crystal & system & method & remark & result \\
\hline
splitting of a free WOF2 molecule into neutral WF2 and O fragments & - & B2GP-PLYP-D3(BJ)//ωB97X-D3(BJ) & not checked against measurements; a ground state's spin is unsure & bond dissociation energy at 0 K 7.62 eV \\
near-interface H interstitial in the m-HfO2(001)/a-SiO2 stack & site in a-SiO2 at 1.6 Å from interface no. 1, bound to 1 O in the +1 state and to 1 Si in the -1 state & hybrid DFT (HSE06) & one site in one model; includes a wider rearrangement of the stack; the H stays a proton, with its electrons on the stack's own atoms; this method missed its lab check & effective correlation energy U (charge 0) -2.31 eV \\